Relaxed structures from a DFT study of interstitial H near the interface of SiO2 on Si(111)

They can include metastable forms and reference structures, such as a clean host or a free molecule. Learned potentials proposed many of the starting structures, and made any amorphous part.

A periodic cell (H7O85Si182, net moment 1 μB), relaxed in r2SCAN:
274
Lattice="11.5491 0 0 0 13.3358 0 -0.2515 0.7446 30.4363" pbc="T T T"
Si 7.615 0.201 0.642
Si 9.544 3.628 0.554
Si 11.442 0.285 0.688
Si 1.953 3.454 0.736
Si 0.03 6.905 0.725
Si 3.752 6.937 0.736
Si 1.858 10.28 0.706
Si 5.608 10.339 0.676
Si 9.59 10.267 0.654
Si 3.783 0.392 0.776
Si 5.677 3.606 0.8
Si 7.614 6.857 0.838
Si 7.593 9.174 1.332
Si 7.647 2.466 1.378
Si 11.458 2.511 1.434
Si 1.853 12.523 1.427
Si 1.894 5.722 1.48
Si 9.61 5.812 1.473
Si 11.495 9.144 1.472
Si 3.756 9.159 1.511
Si 5.676 12.526 1.498
Si 9.546 12.475 1.471
Si 5.659 5.821 1.573
Si 3.825 2.508 1.738
Si 7.627 9.167 3.739
Si 7.655 2.479 3.77
Si 11.481 2.502 3.81
Si 1.881 5.782 3.843
Si 9.595 5.811 3.828
Si 11.488 9.15 3.825
Si 1.859 12.505 3.802
Si 9.559 12.486 3.826
Si 5.694 5.829 3.903
Si 3.784 9.161 3.857
Si 5.702 12.504 3.852
Si 3.807 2.498 4.027
Si 1.841 1.374 4.64
Si 9.563 1.378 4.6
Si 7.651 4.703 4.589
Si 11.497 4.704 4.641
Si 1.86 8.024 4.604
Si 9.545 8.05 4.582
Si 5.723 8.067 4.621
Si 3.771 11.391 4.628
Si 7.631 11.37 4.597
Si 11.49 11.378 4.601
Si 5.755 1.374 4.664
Si 3.788 4.729 4.72
Si 1.859 1.376 6.994
Si 5.749 1.372 7.008
Si 9.571 1.382 6.961
Si -0.046 4.715 6.989
Si 3.799 4.726 7.046
Si 7.658 4.714 6.95
Si 1.871 8.038 6.961
Si 9.563 8.049 6.956
Si 5.731 8.063 6.98
Si -0.055 11.38 6.961
Si 3.788 11.388 6.99
Si 7.649 11.371 6.962
Si 9.571 3.605 7.749
Si -0.065 0.263 7.757
Si 3.798 0.277 7.779
Si 7.664 0.251 7.769
Si 1.867 3.601 7.781
Si 5.743 3.604 7.759
Si -0.056 6.944 7.756
Si 7.644 6.935 7.762
Si 3.8 6.955 7.776
Si 1.858 10.258 7.753
Si 5.721 10.281 7.77
Si 9.573 10.267 7.76
Si -0.053 0.27 10.106
Si 3.806 0.281 10.146
Si 7.668 0.253 10.122
Si 1.879 3.609 10.127
Si 5.758 3.607 10.103
Si 9.581 3.615 10.1
Si -0.036 6.948 10.12
Si 3.808 6.947 10.124
Si 7.65 6.941 10.129
Si 1.861 10.254 10.111
Si 5.731 10.28 10.129
Si 9.586 10.273 10.128
Si -0.058 2.497 10.882
Si 3.824 2.53 10.89
Si 7.675 2.479 10.883
Si 1.888 5.829 10.914
Si 5.718 5.816 10.911
Si 9.588 5.841 10.89
Si 3.797 9.168 10.896
Si 7.659 9.168 10.915
Si 1.864 12.477 10.875
Si 5.734 12.498 10.927
Si 9.59 12.496 10.922
Si -0.059 9.153 10.953
Si -0.045 2.504 13.226
Si 7.696 2.478 13.231
Si 3.842 2.564 13.24
Si 9.607 5.848 13.242
Si 3.8 9.168 13.241
Si 1.865 12.462 13.221
Si 1.904 5.827 13.278
Si 5.714 5.808 13.272
Si -0.066 9.143 13.336
Si 7.667 9.174 13.278
Si 5.74 12.501 13.289
Si 9.598 12.512 13.281
Si 1.918 1.385 13.853
Si 7.688 4.709 13.944
Si 5.744 1.419 14.002
Si -0.031 4.716 14.03
Si 5.726 8.046 13.984
Si 3.789 11.382 14.03
Si 9.611 1.399 14.095
Si 1.899 8.042 14.06
Si 9.536 8.03 14.145
Si -0.061 11.377 14.1
Si 7.684 11.401 14.077
Si 3.793 4.75 14.2
Si 1.966 1.369 16.141
Si 5.74 1.435 16.34
Si 7.708 4.677 16.262
Si 5.734 8.08 16.314
Si -0.008 4.724 16.383
Si 1.908 8.038 16.415
Si 3.787 11.366 16.377
Si 7.705 11.415 16.442
Si 9.648 1.424 16.486
Si 9.495 7.965 16.549
Si -0.087 11.357 16.483
Si 3.791 4.784 16.663
Si 5.755 10.3 16.963
Si 3.838 13.604 17.04
Si 0.102 13.631 17.067
Si 7.648 13.68 17.121
Si 1.83 3.478 17.175
Si 5.804 3.655 17.152
Si 9.627 3.677 17.238
Si 7.47 6.799 17.204
Si -0.024 6.937 17.175
Si 1.855 10.244 17.173
Si 9.533 10.192 17.317
Si 3.878 7.125 17.379
H 3.809 13.649 18.522
O 0.553 0.46 18.655
O 1.505 3.015 18.75
O 7.422 0.497 18.75
O 6.118 3.851 18.771
O 6.924 6.439 18.75
O 1.807 10.108 18.808
O 9.703 3.841 18.892
O 4.111 7.556 18.986
O 9.48 10.02 18.974
O 4.786 10.061 19.44
Si 0.052 6.81 19.506
Si 1.183 1.646 19.56
Si 6.54 5.138 19.67
H 1.1 5.863 19.955
O 10.126 6.249 19.982
H 5.251 10.72 19.964
O 0.354 8.29 20.149
O 7.838 11.67 20.145
Si 7.992 13.279 20.137
Si 9.475 4.772 20.212
Si 4.317 8.668 20.166
Si 1.485 9.453 20.244
O 2.529 1.117 20.28
O 9.527 13.728 20.314
Si 8.796 10.385 20.392
O 7.886 4.814 20.504
O 0.096 1.893 20.727
O 5.28 5.36 20.68
O 2.868 8.87 20.862
O 7.869 9.208 21.014
O 0.972 10.655 21.179
O 5.422 8.386 21.341
O 7.186 0.552 21.362
Si 10.593 0.88 21.423
O 10.16 4.178 21.532
O 9.911 10.733 21.495
O 4.752 1.435 21.555
Si 3.154 1.489 21.712
Si 11.322 11.284 22.039
O 11.333 12.896 21.977
Si 6.674 9.107 22.11
O 2.693 2.98 22.157
Si 5.161 5.498 22.291
Si 6.022 0.902 22.383
O 9.937 1.779 22.608
O 1.315 6.78 22.623
O 6.277 10.597 22.606
O 6.606 6.101 22.685
O 3.885 6.399 22.756
Si 10.405 3.323 22.868
O 2.644 13.782 22.852
H 0.539 7.192 23.009
O 5.106 4.091 23.089
O 5.57 12.963 23.237
O 0.391 3.346 23.281
O 6.593 1.992 23.412
O 7.135 8.396 23.504
Si 1.958 3.373 23.554
Si 2.507 6.323 23.625
O -0.044 10.814 23.56
Si 6.024 11.568 23.873
Si 7.013 6.87 24.032
O 9.664 3.992 24.122
O 2.388 4.797 24.116
Si 5.977 3.264 24.165
Si 2.262 0.698 24.416
O 8.415 6.309 24.637
O 2.348 2.284 24.683
O 0.74 13.591 24.67
O 7.203 4.054 24.826
O 4.804 11.052 24.788
O 7.32 11.763 24.836
O 2.277 10.876 24.926
H 9.848 13.08 24.867
O 2.376 7.157 25.015
Si 0.695 10.574 24.965
Si 8.631 4.746 25.073
O 5.775 6.594 25.061
O 0.565 9.014 25.305
O 5.01 2.84 25.383
O 3.299 13.236 25.362
Si 3.526 11.648 25.578
Si 11.095 13.058 25.628
Si 1.467 7.936 26.1
O 0 11.548 26.053
Si 7.53 11.981 26.433
O 9.09 4.652 26.619
Si 5.721 6.258 26.652
O 7.514 13.548 26.822
Si 5.082 3.246 26.947
O 8.929 11.295 26.879
O 10.932 13.973 26.938
O 0.344 7.121 26.962
O 5.798 4.698 27.055
O 7.031 7.032 27.152
O 2.469 8.6 27.188
O 6.35 11.258 27.238
O 3.743 11.415 27.167
O 4.35 6.789 27.285
O 3.62 3.321 27.598
O 5.907 2.117 27.743
O 8.477 2.416 27.813
O 10.932 3.153 27.802
O 10.626 9.371 27.782
O 1.559 1.758 27.912
Si 9.418 3.711 27.896
Si 7.301 1.344 27.959
Si -0.041 1.656 28.036
Si 3.756 8.084 28.027
O 4.9 9.218 28.031
Si 5.012 10.827 27.992
O 9.463 7.051 28.086
Si 10.904 7.784 28.07
Si 9.307 10.276 28.077
O 8.064 9.242 28.249
Si 7.966 7.629 28.29
Si 2.676 2.624 28.694
O 9.224 4.446 29.329
O 9.474 11.118 29.442
O 7.326 14.041 29.44
O 11.077 1.075 29.48
O 0.014 7.615 29.527
O 3.363 7.692 29.53
O 5.07 11.362 29.505
O 3.51 1.569 29.609
O 1.966 3.8 29.577
H 1.627 10.982 29.649
O 7.271 7.217 29.672
H 5.261 4.376 29.755

A periodic cell (H7O85Si182, charge +1), relaxed in r2SCAN:
274
Lattice="11.5491 0 0 0 13.3358 0 -0.2515 0.7446 30.4363" pbc="T T T"
Si 7.611 0.205 0.642
Si 9.534 3.629 0.555
Si 11.439 0.286 0.674
Si 1.949 3.46 0.74
Si 0.026 6.907 0.736
Si 3.749 6.934 0.735
Si 1.846 10.281 0.709
Si 5.601 10.346 0.67
Si 9.585 10.27 0.659
Si 3.778 0.398 0.779
Si 5.665 3.605 0.815
Si 7.606 6.858 0.837
Si 7.584 9.176 1.328
Si 7.638 2.467 1.385
Si 11.451 2.51 1.428
Si 1.846 12.526 1.425
Si 1.89 5.724 1.489
Si 9.601 5.813 1.474
Si 11.485 9.145 1.482
Si 3.748 9.16 1.503
Si 5.67 12.53 1.497
Si 9.541 12.479 1.469
Si 5.653 5.821 1.58
Si 3.812 2.508 1.753
Si 7.609 9.166 3.736
Si 7.636 2.476 3.778
Si 11.463 2.497 3.809
Si 9.576 5.809 3.831
Si 11.47 9.148 3.833
Si 1.841 12.504 3.802
Si 9.542 12.486 3.824
Si 1.864 5.779 3.851
Si 5.677 5.826 3.911
Si 3.767 9.158 3.851
Si 5.684 12.503 3.852
Si 3.784 2.494 4.043
Si 9.545 1.374 4.605
Si 7.633 4.701 4.594
Si 11.477 4.698 4.643
Si 1.843 8.022 4.605
Si 9.524 8.048 4.584
Si 5.704 8.066 4.621
Si 3.753 11.388 4.624
Si 7.613 11.368 4.594
Si 11.47 11.379 4.604
Si 1.815 1.368 4.654
Si 5.734 1.371 4.669
Si 3.77 4.727 4.73
Si 1.823 1.364 7.013
Si 5.719 1.366 7.015
Si 9.542 1.373 6.97
Si 7.63 4.711 6.957
Si 11.473 4.705 6.995
Si 1.845 8.032 6.962
Si 9.535 8.045 6.958
Si 5.704 8.06 6.98
Si 3.761 11.381 6.988
Si 7.622 11.366 6.961
Si 11.465 11.376 6.964
Si 3.772 4.721 7.058
Si 1.829 10.253 7.749
Si 7.632 0.244 7.772
Si 11.446 0.249 7.785
Si 3.769 0.266 7.783
Si 1.837 3.593 7.789
Si 5.716 3.599 7.765
Si 9.538 3.594 7.757
Si 7.616 6.933 7.766
Si 11.465 6.937 7.753
Si 3.774 6.954 7.78
Si 5.693 10.277 7.77
Si 9.544 10.264 7.763
Si 11.44 0.247 10.145
Si 1.841 3.599 10.137
Si 5.724 3.602 10.111
Si 9.536 3.604 10.111
Si -0.072 6.937 10.114
Si 3.774 6.941 10.131
Si 7.616 6.937 10.134
Si 1.821 10.243 10.106
Si 5.697 10.272 10.131
Si 9.547 10.267 10.132
Si 7.623 13.579 10.127
Si 3.77 0.266 10.153
Si 3.791 2.516 10.886
Si 7.627 2.462 10.902
Si 11.45 2.484 10.885
Si 1.852 5.824 10.915
Si 5.685 5.812 10.916
Si 9.552 5.832 10.887
Si 11.451 9.141 10.948
Si 3.757 9.17 10.895
Si 7.625 9.166 10.923
Si 1.828 12.46 10.882
Si 5.697 12.485 10.938
Si 9.517 12.476 10.967
Si 11.437 2.5 13.23
Si 3.805 2.553 13.238
Si 9.57 5.837 13.233
Si 3.751 9.152 13.244
Si 1.809 12.44 13.232
Si 7.653 2.467 13.26
Si 1.867 5.822 13.276
Si 5.68 5.799 13.275
Si -0.11 9.128 13.327
Si 7.632 9.167 13.287
Si 5.704 12.479 13.311
Si 9.492 12.485 13.341
Si 1.867 1.376 13.796
Si 5.686 1.392 14.028
Si -0.068 4.713 14.029
Si 7.654 4.703 13.952
Si 5.689 8.045 13.965
Si 3.751 11.379 14.039
Si 9.559 1.381 14.132
Si 1.852 8.036 14.074
Si 9.501 8.012 14.144
Si 11.414 11.364 14.078
Si 3.758 4.737 14.188
Si 7.584 11.349 14.209
Si 1.853 1.384 16.101
Si 7.692 4.661 16.266
Si 5.686 8.03 16.281
Si 5.742 1.434 16.415
Si -0.04 4.72 16.375
Si 1.87 8.028 16.43
Si 3.723 11.295 16.433
Si 11.355 11.354 16.434
Si 9.598 1.41 16.525
Si 9.47 7.938 16.54
Si 3.759 4.742 16.631
Si 7.549 11.324 16.635
Si 3.778 13.586 16.676
Si 1.722 10.257 17.14
Si 0.046 13.601 17.087
Si 1.8 3.482 17.164
Si 5.786 3.676 17.18
Si 7.444 6.79 17.19
Si -0.052 6.924 17.2
Si 7.621 13.625 17.214
Si 9.609 3.675 17.262
Si 3.844 7.049 17.332
Si 5.578 10.133 17.313
Si 9.486 10.148 17.333
O 0.58 13.777 18.644
O 1.495 3.002 18.724
O 6.913 6.471 18.741
O 7.449 0.546 18.83
O 6.133 3.881 18.781
O 1.625 10.304 18.769
O 9.733 3.897 18.896
O 4.134 7.412 18.936
O 5.259 9.808 18.915
O 9.569 9.935 18.974
Si 1.234 1.624 19.546
Si 0.159 6.806 19.532
Si 6.559 5.173 19.682
H 4.934 12.091 19.77
H 4.74 12.809 19.752
H 1.198 5.815 19.897
Si 4.543 8.69 19.889
O 10.24 6.268 20.061
O 0.598 8.267 20.136
O 7.998 11.673 20.084
O 2.637 1.116 20.174
Si 9.521 4.81 20.236
Si 1.611 9.541 20.192
Si 8.065 13.28 20.187
O 9.586 13.783 20.346
Si 8.909 10.372 20.389
O 7.928 4.886 20.485
O 3.145 9.173 20.537
O 0.198 1.868 20.75
O 5.302 5.375 20.687
O 7.985 9.224 21.039
O 5.538 8.46 21.161
O 1.122 10.615 21.279
O 7.253 13.798 21.445
Si 10.677 0.876 21.457
O 4.816 1.416 21.532
O 10.156 4.139 21.536
O 10.053 10.712 21.452
Si 3.213 1.475 21.649
O -0.129 12.878 21.961
O 2.733 2.966 22.079
Si 6.725 9.148 22.058
Si -0.119 11.269 22.061
Si 5.194 5.516 22.301
Si 6.057 0.88 22.409
O 1.393 6.833 22.6
O 6.331 10.629 22.579
O 10.041 1.765 22.657
O 6.649 6.099 22.674
O 3.949 6.457 22.766
O 2.662 13.772 22.775
Si 10.454 3.329 22.891
H 0.611 7.233 22.986
O 5.125 4.104 23.085
O 0.452 3.409 23.245
O 5.572 12.972 23.286
O 6.617 2.005 23.404
Si 2.023 3.379 23.489
O 7.121 8.407 23.46
Si 2.56 6.344 23.619
O -0.023 10.824 23.592
Si 6.053 11.56 23.871
O 2.47 4.799 24.049
Si 7.041 6.888 24.015
O 9.714 4.003 24.14
Si 6.002 3.277 24.161
Si 2.302 0.686 24.351
O 2.41 2.275 24.604
O 8.446 6.328 24.623
O 0.78 13.596 24.638
O 7.236 4.069 24.804
O 4.838 11.014 24.776
O 7.346 11.756 24.84
O 2.311 10.848 24.923
H 9.894 13.065 24.858
O 2.377 7.134 25.028
Si 0.727 10.571 24.991
Si 8.659 4.765 25.07
O 5.808 6.605 25.051
O 0.579 9.011 25.324
O 3.337 13.217 25.291
O 5.039 2.856 25.383
Si 3.562 11.634 25.552
Si 11.143 13.069 25.615
Si 1.477 7.926 26.113
O 0.058 11.569 26.073
Si 7.551 11.978 26.436
O 9.098 4.668 26.621
Si 5.75 6.271 26.643
O 7.526 13.546 26.826
O 10.968 0.671 26.908
Si 5.106 3.261 26.947
O 8.954 11.297 26.884
O 5.828 4.712 27.049
O 0.353 7.116 26.978
O 7.056 7.051 27.145
O 3.772 11.433 27.147
O 2.482 8.593 27.196
O 6.376 11.251 27.244
O 4.378 6.802 27.275
O 3.645 3.34 27.604
O 5.925 2.128 27.743
O 8.495 2.415 27.8
O 10.943 3.173 27.815
O 10.641 9.373 27.794
O 1.576 1.785 27.912
Si 9.424 3.719 27.895
Si 7.316 1.349 27.954
Si -0.024 1.675 28.028
Si 3.773 8.083 28.029
O 4.903 9.229 28.047
Si 5.026 10.837 27.989
O 9.475 7.053 28.113
Si 10.915 7.785 28.084
Si 9.324 10.28 28.085
Si 7.977 7.636 28.299
O 8.081 9.248 28.269
Si 2.693 2.647 28.696
O 9.21 4.443 29.333
O 7.336 14.054 29.441
O 11.089 1.074 29.466
O 0.027 7.62 29.543
O 3.379 7.673 29.531
O 9.488 11.126 29.451
O 5.071 11.381 29.501
O 3.518 1.587 29.618
O 1.982 3.82 29.583
O 7.262 7.218 29.672
H 1.605 10.981 29.652
H 5.243 4.372 29.771

A periodic cell (H7O85Si182, charge +1), relaxed in r2SCAN:
274
Lattice="11.5491 0 0 0 13.3358 0 -0.2515 0.7446 30.4363" pbc="T T T"
Si 7.617 0.209 0.641
Si 9.531 3.629 0.55
Si 9.594 10.275 0.65
Si 11.442 0.294 0.688
Si 0.027 6.907 0.733
Si 3.749 6.939 0.749
Si 1.852 10.285 0.702
Si 5.618 10.348 0.654
Si 3.775 0.397 0.781
Si 1.94 3.462 0.754
Si 5.664 3.606 0.812
Si 7.61 6.86 0.83
Si 7.595 9.177 1.322
Si 7.638 2.469 1.383
Si 11.444 2.516 1.44
Si 1.847 12.525 1.431
Si 1.889 5.727 1.494
Si 9.602 5.812 1.468
Si 11.491 9.147 1.473
Si 3.759 9.17 1.494
Si 5.673 12.531 1.487
Si 9.545 12.481 1.468
Si 5.657 5.822 1.576
Si 3.811 2.508 1.75
Si 7.617 9.164 3.732
Si 7.641 2.475 3.775
Si 11.463 2.499 3.816
Si 9.581 5.806 3.826
Si 11.476 9.148 3.826
Si 3.776 9.161 3.844
Si 1.845 12.502 3.805
Si 5.69 12.501 3.844
Si 9.547 12.485 3.824
Si 1.868 5.779 3.853
Si 5.683 5.825 3.907
Si 3.788 2.493 4.038
Si 1.819 1.368 4.649
Si 9.548 1.373 4.606
Si 7.638 4.699 4.59
Si 11.482 4.7 4.644
Si 1.851 8.024 4.599
Si 9.532 8.046 4.578
Si 5.711 8.065 4.615
Si 3.759 11.387 4.622
Si 7.618 11.366 4.59
Si 11.475 11.376 4.601
Si 5.739 1.369 4.663
Si 3.775 4.724 4.723
Si 1.829 1.363 7.006
Si 5.725 1.362 7.007
Si 9.549 1.372 6.969
Si 3.779 4.715 7.049
Si 7.639 4.704 6.951
Si 11.482 4.704 6.993
Si 1.854 8.031 6.956
Si 9.543 8.041 6.953
Si 5.711 8.055 6.975
Si 3.768 11.379 6.985
Si 7.628 11.363 6.956
Si 11.472 11.373 6.96
Si 1.836 10.25 7.746
Si 7.638 0.241 7.765
Si 11.453 0.247 7.779
Si 3.773 0.265 7.773
Si 1.845 3.589 7.787
Si 5.723 3.594 7.759
Si 9.549 3.595 7.755
Si 3.781 6.945 7.77
Si 7.624 6.925 7.755
Si 11.474 6.934 7.75
Si 5.7 10.272 7.765
Si 9.551 10.259 7.755
Si 3.773 0.264 10.139
Si 1.851 3.59 10.136
Si 5.732 3.592 10.104
Si 9.552 3.601 10.106
Si -0.061 6.932 10.113
Si 3.782 6.931 10.118
Si 7.625 6.923 10.122
Si 1.83 10.24 10.102
Si 5.704 10.266 10.124
Si 9.556 10.26 10.123
Si 7.63 13.576 10.117
Si 11.452 13.58 10.137
Si -0.09 2.479 10.889
Si 3.801 2.509 10.889
Si 7.646 2.462 10.887
Si 1.863 5.814 10.913
Si 5.692 5.802 10.907
Si 9.563 5.83 10.89
Si -0.089 9.136 10.942
Si 3.765 9.153 10.878
Si 7.634 9.15 10.9
Si 1.836 12.456 10.879
Si 5.699 12.484 10.918
Si 9.528 12.474 10.948
Si -0.082 2.479 13.234
Si 3.82 2.533 13.239
Si 7.662 2.458 13.237
Si 9.581 5.835 13.243
Si 3.761 9.146 13.22
Si 1.83 12.439 13.226
Si 1.878 5.81 13.278
Si 5.688 5.786 13.269
Si -0.1 9.124 13.324
Si 7.641 9.143 13.259
Si 5.691 12.487 13.281
Si 9.505 12.481 13.32
Si 1.887 1.364 13.845
Si 7.664 4.692 13.94
Si 5.694 8.034 13.945
Si 5.719 1.395 14.031
Si -0.058 4.698 14.026
Si 3.763 11.35 14.026
Si 9.568 1.379 14.115
Si 1.865 8.029 14.059
Si 7.576 11.338 14.114
Si 11.427 11.364 14.058
Si 3.77 4.718 14.186
Si 9.511 8.017 14.158
Si 1.932 1.342 16.129
Si 7.695 4.657 16.256
Si 5.692 8.021 16.263
Si 5.722 1.401 16.383
Si -0.027 4.705 16.374
Si 1.882 8.029 16.418
Si 3.727 11.336 16.377
Si 11.375 11.362 16.416
Si 9.604 1.399 16.513
Si 7.514 11.301 16.507
Si 3.775 4.715 16.638
Si 9.476 7.956 16.578
Si 3.799 13.575 17.043
Si 1.756 10.268 17.11
Si 0.069 13.614 17.06
Si 7.619 13.58 17.112
Si 1.807 3.448 17.155
Si 5.809 3.632 17.173
Si 9.61 3.671 17.249
Si 7.449 6.785 17.179
Si -0.036 6.917 17.19
Si 3.853 7.03 17.303
Si 5.543 10.134 17.262
Si 9.455 10.214 17.27
H 3.752 13.601 18.523
O 0.536 13.771 18.649
O 1.495 2.997 18.735
O 6.92 6.46 18.739
O 1.636 10.324 18.748
O 6.169 3.851 18.785
O 7.452 13.583 18.775
O 9.72 3.894 18.895
O 4.152 7.424 18.912
O 5.283 9.84 18.904
O 9.393 10.233 18.961
Si 1.185 1.625 19.536
Si 0.168 6.819 19.518
Si 6.571 5.157 19.669
Si 4.544 8.709 19.842
H 1.214 5.857 19.933
O 10.248 6.277 20.055
O 0.572 8.305 20.116
Si 9.527 4.818 20.226
Si 1.62 9.556 20.158
Si 8.029 13.352 20.214
O 2.532 1.099 20.258
O 9.583 13.638 20.354
O 7.934 4.896 20.503
O 3.15 9.175 20.515
Si 8.935 10.326 20.47
O 7.826 11.67 20.576
O 0.108 1.885 20.713
O 5.305 5.362 20.675
O 5.533 8.479 21.144
O 8.022 9.158 21.078
O 1.152 10.633 21.264
H 7.151 11.454 21.311
O 7.22 0.734 21.353
Si 10.658 0.861 21.448
O 4.754 1.48 21.535
O 10.176 4.154 21.532
O 10.094 10.692 21.478
Si 3.149 1.503 21.683
O -0.119 12.889 21.98
O 2.669 2.991 22.109
Si 6.719 9.08 22.064
Si -0.067 11.28 22.07
Si 5.165 5.518 22.279
Si 6.015 0.979 22.382
O 6.448 10.655 22.502
O 9.951 1.751 22.605
O 1.375 6.933 22.612
O 6.607 6.133 22.673
O 3.912 6.447 22.746
O 2.672 13.792 22.83
Si 10.404 3.308 22.875
H 0.613 7.357 23.013
O 5.098 4.117 23.086
O 5.652 12.944 23.118
O 0.385 3.295 23.306
O 6.543 2.008 23.477
Si 1.96 3.382 23.522
O 7.045 8.419 23.509
Si 2.527 6.373 23.61
O 0.012 10.834 23.597
Si 6.098 11.587 23.831
O 2.352 4.833 24.03
Si 6.993 6.875 24.042
O 9.647 3.991 24.108
Si 5.951 3.316 24.197
Si 2.323 0.716 24.403
O 2.413 2.307 24.644
O 8.417 6.337 24.615
O 4.858 11.041 24.684
O 0.811 13.603 24.695
O 7.198 4.097 24.819
O 7.373 11.789 24.805
O 2.341 10.872 24.904
H 9.93 13.052 24.859
O 2.406 7.144 25.035
Si 0.761 10.577 24.998
Si 8.635 4.772 25.067
O 5.77 6.575 25.074
O 0.614 9.017 25.315
O 3.393 13.238 25.302
O 4.985 2.921 25.416
Si 3.6 11.646 25.526
Si 11.161 13.062 25.646
Si 1.497 7.928 26.119
O 0.086 11.56 26.087
Si 7.572 11.978 26.422
O 9.099 4.678 26.607
Si 5.745 6.266 26.677
O 7.515 13.537 26.823
O 8.974 11.297 26.861
O 10.954 13.988 26.936
Si 5.095 3.28 26.99
O 0.363 7.121 26.969
O 5.851 4.713 27.104
O 7.052 7.073 27.131
O 3.821 11.409 27.107
O 2.496 8.601 27.2
O 6.395 11.204 27.178
O 4.37 6.787 27.305
O 3.638 3.371 27.645
O 5.905 2.108 27.735
O 8.471 2.428 27.759
O 10.928 3.169 27.79
O 10.653 9.375 27.782
O 1.571 1.798 27.891
Si 9.413 3.722 27.883
Si 7.309 1.349 27.95
Si -0.027 1.68 28.035
Si 3.774 8.08 28.048
O 4.921 9.212 28.049
Si 5.063 10.815 27.973
O 9.477 7.059 28.087
Si 10.921 7.786 28.078
Si 9.339 10.285 28.077
Si 7.983 7.646 28.29
O 8.093 9.258 28.253
Si 2.674 2.651 28.711
O 9.203 4.437 29.322
O 7.352 0.726 29.434
O 9.495 11.137 29.436
O 11.098 1.097 29.477
O 0.025 7.615 29.535
O 3.367 7.685 29.542
O 5.126 11.383 29.471
O 3.496 1.579 29.615
O 1.946 3.812 29.592
H 1.613 10.992 29.645
O 7.269 7.226 29.659
H 5.245 4.372 29.767
